Simulation summary

1T-tin(IV) selenide (P-3m1), +2.4% biaxial strain in the (0001) plane, other dimensions held | LDA+SOC | theoretical smallest direct gap: 0.205 eV; vs experiment: unstrained SnSe2 (CdI2 type, P-3m1): smallest direct gap = 1.97 eV (single crystal, 77 K, allowed direct transitions, optical absorption edge)
Zr₂TiGeO₈ (Cm), +3% biaxial strain in the (100) plane | LDA | energy relative to the unstrained cell: 15.26 meV/atom | mean in-plane stress, positive in tension: 6.120 GPa
Zr3HfO8 (P-4m2), +2% biaxial strain in the (001) plane | PBEsol | energy relative to the unstrained cell: 14.81 meV/atom | mean in-plane stress, positive in tension: 10.86 GPa
fluorite-type cobalt disilicide (Fm-3m), +1% uniaxial strain along [111] | GFN1-xTB (tight binding) (remark: without LO-TO splitting) | top optical phonon: 335 cm-1